First-principles data

With r2SCAN+rVV10, we obtain for La4ZnTe3 (#65) a density of 6.31 g/cm3, a decomposition energy (negative if stable) of 28 meV/atom, an atomisation energy per atom of 4.70 eV per atom and a D(EF) of 0.49 per eV per atom.
In experiments on Ca3Si2O7 (P21/c), the density is 3 g/cm³ (rankinite, calculated from X-ray cell). With r²SCAN, we obtain for Ca3Si2O7 (P21/c) a density of 2.98 g/cm3, a decomposition energy (negative if stable) of 5 meV/atom and an atomisation energy per atom of 6.26 eV per atom.
With r²SCAN, we obtain for HgBeS2 (#122) a density of 5.92 g/cm3, a decomposition energy (negative if stable) of 45 meV/atom and an atomisation energy per atom of 3.23 eV per atom.
Calculations on Mn2CoB2 (#65) with r²SCAN yield a density of 6.88 g/cm3, a decomposition energy (negative if stable) of 38 meV/atom, an atomisation energy per atom of 5.07 eV per atom and a D(EF) of 0.34 per eV per atom.
When TaCo3 (Pm-3m) is measured, the density is 12.25 g/cm³ (α, Cu3Au type, X-ray density, metastable phase, X-ray diffraction). Calculations on L12 TaCo3 (#221) with OFR2 yield a density of 12.84 g/cm3 and a D(EF) of 0.67 per eV per atom.
With r²SCAN, we obtain for Ga2Al2GeO8 (#12) a density of 4.90 g/cm3, a decomposition energy (negative if stable) of 3 meV/atom and an atomisation energy per atom of 5.51 eV per atom.
With HSE, we obtain for Cu3GaS4 (#121) a density of 4.40 g/cm3 and a decomposition energy (negative if stable) of 85 meV/atom.
Calculations on Hf7Ru(P2O7)8 (#1) with PBE0 yield a density of 3.87 g/cm3 and a decomposition energy (negative if stable) of 7 meV/atom.
With r²SCAN, we obtain for ScPtAl2 (Cmcm) a density of 7.06 g/cm3, a decomposition energy (negative if stable) of -22 meV/atom, an atomisation energy per atom of 5.27 eV per atom and a D(EF) of 0.37 per eV per atom.
With r²SCAN, we obtain for rorisite (CaClF) (#129) a density of 3.06 g/cm3, a decomposition energy (negative if stable) of -28 meV/atom and an atomisation energy per atom of 4.94 eV per atom.
With r2SCAN+rVV10, we obtain for AgCuInGaTe4 (#82) a density of 6.00 g/cm3, a decomposition energy (negative if stable) of 5 meV/atom and an atomisation energy per atom of 3.19 eV per atom.
Calculations on HfTi2Ge (#63) with r2SCAN+rVV10 yield a density of 8.22 g/cm3, a decomposition energy (negative if stable) of -1 meV/atom, an atomisation energy per atom of 5.73 eV per atom and a D(EF) of 0.68 per eV per atom.
With r²SCAN, we obtain for Ti8NbV15O56 (#146) a density of 2.83 g/cm3, a decomposition energy (negative if stable) of 9 meV/atom and an atomisation energy per atom of 6.17 eV per atom.
Calculations on Nb2PdSn (#71) with r²SCAN yield a density of 9.67 g/cm3, a decomposition energy (negative if stable) of 15 meV/atom, an atomisation energy per atom of 5.37 eV per atom and a D(EF) of 0.72 per eV per atom.
With r²SCAN, we obtain for Rb3Ca2F7 (#139) a density of 3.46 g/cm3, a decomposition energy (negative if stable) of 4 meV/atom and an atomisation energy per atom of 4.62 eV per atom.
Calculations on Ti4GaN2 (Cmcm) with r²SCAN yield a density of 5.56 g/cm3, a decomposition energy (negative if stable) of 31 meV/atom, an atomisation energy per atom of 5.83 eV per atom and a D(EF) of 0.43 per eV per atom.
Calculations on MoCd8Zn7Si16P32 (I-4) with r²SCAN yield a density of 3.74 g/cm3, a decomposition energy (negative if stable) of 51 meV/atom and an atomisation energy per atom of 3.54 eV per atom.
With r²SCAN, we obtain for fergusonite NdNbO4 a density of 6.22 g/cm3 and a decomposition energy (negative if stable) of -94 meV/atom.
Experiment gives FeTa2O6 (P42/mnm) a density of 7.9 g/cm³ (tapiolite, 298 K). Calculations on FeTa2O6 (#136) with r²SCAN yield a density of 8.21 g/cm3, a decomposition energy (negative if stable) of -16 meV/atom and an atomisation energy per atom of 6.89 eV per atom.
With r²SCAN, we obtain for Ta4BeGe (#124) a density of 14.19 g/cm3, a decomposition energy (negative if stable) of 18 meV/atom, an atomisation energy per atom of 6.93 eV per atom and a D(EF) of 0.50 per eV per atom.
With r2SCAN+rVV10, we obtain for Bi4Sb2Se9 (#164) a density of 6.98 g/cm3, a decomposition energy (negative if stable) of 8 meV/atom and an atomisation energy per atom of 3.05 eV per atom.
In the lab, Ag3Sn (Pmmn) shows a density of 9.93 g/cm³ (Cu3Ti type (oP8)). Calculations on ε-Ag3Sn (#59) with GGA-PBEsol yield a density of 10.11 g/cm3, a decomposition energy (negative if stable) of -17 meV/atom and a D(EF) of 0.27 per eV per atom.
Calculations on Nb3Mo2Ru (#65) with r²SCAN yield a density of 9.66 g/cm3, a decomposition energy (negative if stable) of 3 meV/atom, an atomisation energy per atom of 6.38 eV per atom and a D(EF) of 0.57 per eV per atom.
Calculations on BeRu15C64O64 (#12) with r2SCAN+rVV10 yield a density of 2.55 g/cm3, a decomposition energy (negative if stable) of 285 meV/atom and an atomisation energy per atom of 6.08 eV per atom.